Computed values

hybrid DFT (HSE06) predicts that germanium-site lead in Ge4S3Se (space group P-1, no. 2) (ordered alloy, 2i site 3-fold coordinated by S, average bond length 2.44 Å, elemental reservoirs) (remark: not checked against measurements) has a formation energy with the Fermi level at midgap of -0.55 eV, a favoured charge state with the Fermi energy at the middle of the band gap of 0.00 e and a defect formation energy at the valence band maximum (q = 0) of -0.55 eV.

optB86b-vdW predicts that a parallel bilayer of CdI2-type CaCl2 sliding from AbC AbC to AbC BcA stacking (atomic planes listed from the bottom, A/B/C for anions and a/b/c for cations) (remark: not checked against measurements; this method probably binds layers somewhat too strongly) has an interlayer binding energy (in AbC BcA stacking) of 13.81 meV/Å², a barrier to interlayer sliding from the AbC BcA stacking order of 22.79 meV per unit cell, a sliding barrier per area (out of AbC BcA stacking) of 1.592 meV/Å² and a sliding energy barrier from AbC AbC stacking of 11.22 meV per unit cell.

hybrid DFT (HSE06) predicts that the yttrium-hydrogen pair (Y_Zr–H_i) in HfO4Zr (space group Pc, no. 7) (μ_tot(q = 0) = 0 μB, μ_tot(q = -1) = 1 μB) (remark: one charge is never the lowest (negative U); the host itself traps this carrier about as well) has an acceptor ionization energy (0/-) of 5.44 eV and a transition level ε(0/-) measured down from the CBM of 0.18 eV.

r2SCAN on HSE06 geometries gives Si on Al's site next to Zr on Al's site in alpha-Al2O3 (space group R-3c) (charge +1, spin 1/2, about C1 symmetry, nucleus: Zr with 6 O at 1.99 to 2.19 Å, part of the defect and with the most spin) (remark: hardly checked against measurements for such a metal; this charge is never the stable one; the orbital term is left out, and may be large; the isotropic part lacks core polarization; in a test radical the isotropic part was over 25% off the all-electron value) a ⁹¹Zr anisotropic hyperfine coupling constant b (A∥ = a + 2b) of 24.6 MHz.

DFT (r2SCAN) predicts that Cl-doped MgZnO2 (Pmc2₁) with 1.56% of the O sites replaced by Cl (6.6×10²⁰ cm⁻³) (ordered alloy, periodic array of neutral dopants, site beside 2 Mg and 2 Zn, at the undoped r2SCAN lattice, site symmetry m, no spin-orbit coupling) (remark: not checked against measurements; another form is close in energy, and other methods may prefer it) has an E_F − E_CBM of the pure host at equal electron concentration with a homogeneous compensating background charge of 0.754 eV.

r2SCAN+rVV10 gives tetrakis(dimethylamino)tin (TDMASn) adsorbed on the bare Pd(111) surface (adsorbed without dissociation, 0.95/nm²) (remark: this method missed its lab check; partly dissociated, with a bond stretched by over 18%) an adsorption energy (negative if bound) of -4.13 eV.

r2SCAN+rVV10//rev-vdW-DF2 predicts that dissociation of adsorbed Al(C2H5)Br into adsorbed AlBr and C2H5 on the Al-terminated (110) surface of D0₂₃ ZrAl3 (remark: this method puts whole depositions too far uphill) has a ΔE_r (each adsorbed species calculated separately) of 0.38 eV.

LDA on r2SCAN+rVV10 geometries predicts that a slab model of the orthorhombic Pca21 Hf0.5Zr0.5O2 (001) surface (free-standing, 6 cation layers) (polar axis c, Hf and Zr in alternating planes, 1×2 cell, with 2 OH⁻ on the positive face and 2 H⁺ on the negative face, doped with 2 Sm for Hf and 1 O vacancy per 53 Å² cell, dopants in the outermost cation layer at the positive face) (remark: not checked against measurements; includes a lasting rearrangement of the host) has an energy of solution of Sm from cubic bixbyite Sm2O3, releasing monoclinic HfO2 of -0.520 eV per Sm.

ωB97X-D3(BJ) gives the transition state of the gas-phase protolysis Si(NH2)3(OCH3) + NH3 → Si(NH2)4 + CH3OH (singlet path) a r_H–O (forming bond) of 1.28 Å and a H–O Mayer bond order (forming bond) of 0.38.

DFT-PBEsol predicts that S hopping along the coincidence-site interface of Ir(111) with Si-terminated cubic 3C-SiC(111) (4:3 heterointerface supercell, azimuthal angle 30°, misfit strain of 1.9% and 1.9% accommodated in SiC) (remark: the same calculation in r2SCAN missed its lab check; an idealized interface) has a ΔE_sub of S relative to the most stable S state there of 0.00 eV, an energy of the S_Ir–V_Ir pair relative to the most stable S state there of 0.64 eV and a S interstitial(cy) energy relative to the S ground-state configuration there of 1.61 eV.

HSE06-D3(BJ)//r2SCAN+rVV10 gives the reaction In(CH3)3(g) → In(CH3)2* + CH3* (dissociative adsorption) at two atoms of one trimer (bare As and bare As) on bare InAs(111)B surface in its (2×2) phase (surface supercell of 1.92 nm²) (remark: not checked against measurements; other bonds change too) a product energy referenced to the separated reactants of -0.66 eV.

RPBE gives B2Hf (space group P6/mmm, no. 191) (structure type AlB2, tensile axis ∥ [10-10], other σ_ij = 0) a true tensile stress at 1% strain of 5.26 GPa, a true tensile stress at 2.5% strain of 12.5 GPa, a true tensile stress at 5% strain of 22.7 GPa, a true tensile stress at 7.5% strain of 29.3 GPa, a true tensile stress at 8.8% strain of 31.2 GPa and a true tensile stress at 10% strain of 32.5 GPa.

PBEsol with a finer k-mesh on r2SCAN+rVV10 geometries gives a shorted capacitor of polar (Pca21) Hf0.5Zr0.5O2 (001) between Mo(110) electrodes (8 cation planes thick, ordered alloy, bcc Mo strained to fit the film, abrupt single-domain model, polarization counted from cubic fluorite, with 1/2 H added for each outermost cation at its top interface, at the bottom electrode) (remark: the same calculation in r2SCAN+rVV10 missed its lab check; includes any change in the interface's bonding) a ferroelectric modulation of the electron barrier height (polarisation away from minus towards the electrode) of 0.12 eV.

r2SCAN+rVV10 gives single-layer GeTe with the SnS-type structure (lowest form kept from a search in a 2×2 cell, on the polar form's lattice, space group Pmn21) (remark: not checked against measurements; only roughly relaxed, and may have returned to the polar or another known form) a magnitude of the vacuum-level offset between its two sides of 0.00 V and a distance between the top and bottom atomic planes of 2.94 Å.

HSE06 on r2SCAN geometries predicts that an O atom (bonded to 1 Ga and 2 Zn; 3.61 Å from the defect) at interstitial H (charge -1; as a hydroxyl; nearest metals Zn at 2.4 Å, Zn at 2.5 Å, Ga at 2.6 Å, Ga at 2.7 Å and Zn at 2.7 Å) in a-Ga-Zn-O (cation ratio Ga:Zn = 1:1) (remark: such values missed their lab check; a learned potential made the glass; metals trap two of the electrons; includes a lasting rearrangement of the glass) has a NQCC C_Q for ¹⁷O of 5.53 MHz.

RPBE on rescaled r2SCAN geometries predicts that the bound He–vacancy pair, with the vacancy on the Ni site, in Ni2Si (space group Pnma, no. 62) (Ni vacancy plus He, lowest of the inequivalent sites, 5 Si and 8 Ni around it, vacancy formation energy included, He relative to He gas, removed Ni relative to pure Ni) (remark: not checked against measurements) has a solution energy E_sol excluding zero-point energy of 2.98 eV and a heat of solution with the ZPE correction calculated in r2SCAN of 3.09 eV.

harmonic transition-state theory on rev-vdW-DF2 predicts that the reaction H2* + Br* → HBr* + H* on Si-terminated ZrSi2(021) (axes c < a < b) (remark: this method missed its lab check on barriers) has a log10(k_f/s⁻¹) at 200 °C, per site at unit coverages of -0.9, a log10(k_f/s⁻¹) at 300 °C, per site at unit coverages of 1.5, a log10(k_f/s⁻¹) at 400 °C, per site at unit coverages of 3.2 and a log10 of the site-normalized backward rate constant in s⁻¹ at unit coverages, 300 °C of 10.0.

PBE0-D3(BJ)//ωB97X-D3(BJ) predicts that the reactant complex of the gas-phase ligand exchange Ti(CH3)2Cp2 + Zn(C2H5)2 → Ti(C2H5)(CH3)Cp2 + Zn(C2H5)(CH3) (singlet spin state) (remark: not checked against measurements) has a relative enthalpy ΔH at 298 K (isolated reactants taken as zero) of -23.4 kJ mol⁻¹.

HISS gives titanium-site copper in tetragonal O3SrTi (μ_tot(q = +2) = 1 μB, μ_tot(q = +1) = 0 μB) (remark: depends on the cell's size; may include a distortion of the host itself) a total mass-weighted distortion ΔQ (+2/+1) of 4.43 amu^½ Å and a max. atomic displacement, +2/+1 of 0.31 Å.

r2SCAN+rVV10 gives one Ar atom in Y2O3 glass (lowest-energy site in one cell, centered 1.84 Å from the nearest atom of the pristine glass, shortest contact Ar–O 2.61 Å) (remark: not checked against measurements; a learned potential made the glass; bonds of the glass change) a solution energy (relative to the free gas, negative if bound) of 1.09 eV and a solution-energy zero-point correction ΔE_ZPE of 0.03 eV.

rev-vdW-DF2 predicts that CF2 on unpassivated, bare Ru(10-10) (adsorbed without dissociation, 1.09/nm²) (remark: at best metastable, as a reacted form is lower in r2SCAN+rVV10) has a d_min(C_ads-Ru_surf) of 2.07 Å.

PBEsol on HSE06 geometries predicts that silicon-site molybdenum in 3C-CSi (space group F-43m, no. 216) (3C polytype, charge 0, spin 1, about Td symmetry, nucleus: Si with 4 C at 1.88 to 1.89 Å, 6.17 Å from the atom with the most spin, mean of 12 alike) has a site spin magnetisation (Voronoi-cell integration) of 0.002 electrons.

B3LYP-D4/C-PCM predicts that the reaction intermediate for Sc–N bond cleavage by F⁻ in ScCl2(H2O)-NHSc(OH)2(H2O) (ScN cluster model) in aqueous solution (3 further explicit waters, etchant at 1 mol/L, a path on which the metal first binds the new group; at this point: with the bond whole and a new group other than water on the metal) has a distance between the central Sc and the leaving N of 2.199 Å, a length of the new Sc-F bond of 1.943 Å and an angle between the newly formed bond and the leaving-group bond of 95 degrees.

hybrid DFT (HSE06) predicts that the fluorine-zinc pair (F_O–Zn_In) in c-In2O3 (charge +1, spin 1/2, on the In site with 6 O at a mean 2.19 Å, about C1 symmetry, nucleus: In with 6 O at 2.12 to 2.38 Å, 2.38 Å from the atom with the most spin) has a ¹¹⁵In nuclear quadrupole coupling constant of -118 MHz, a η of 0.17, a site spin magnetisation (Voronoi-cell integration) of -0.003 electrons, a site-projected net spin of s character (PAW sphere) of -0.006 electrons, an integrated p spin density inside the atomic PAW sphere of -0.004 electrons and an integrated d spin density inside the atomic PAW sphere of 0.005 electrons.